formula; space group; case; method; density of electronic states g(E) within roughly 0.4 eV on either side of the Fermi level [states/eV per atom]; net spin magnetisation per cell [Bohr magnetons]; largest local magnetic moment (spin contribution) [Bohr magnetons]
TiCoSi; P-62m; Ge substituting for Si (next to 3 Co and 6 Ti), 11.1% Ge; DFT-LDA; 0.761; 0.001; 0.000